- HfZrCuSi4 in Cmcm: PBEsol mean atomic volume 15.4 Å3/atom
- GaB4P5 in Imm2, #44, Ge-on-B substitution (Ge_B) (site 1 of 2), 1 of 12 replaced: PBEsol energy of substitution 1.86 eV